HSE06 predicts that PbSnSeTe [Amm2, no. 38] (+2% (010) biaxial strain, out-of-plane dimension fixed) has a calculated bandgap energy of 0.36 eV. r²SCAN predicts that GaAl3P2Sb2 [P-4m2, no. 115] (remark: without LO-TO splitting) has a maximum zone-center phonon frequency (no LO-TO splitting) of 405 cm^-1. SevenNet-0 (machine-learned potential) predicts that CaInFeF6 [P3m1] has a lowest zone-centre optic mode frequency (negative when imaginary) of -126.9 cm^-1. SevenNet-0 (machine-learned potential) gives Hf4PtCu [P4/mmm, no. 123] a polycrystalline shear modulus in the Voigt-Reuss-Hill approximation of 25.50 GPa, an E_Hill of 72.03 GPa, an elastic stiffness constant C11 of 169.6 GPa, an elastic stiffness constant C12 of 125.8 GPa, an elastic stiffness constant C13 of 120.0 GPa and an elastic stiffness constant C33 of 163.5 GPa.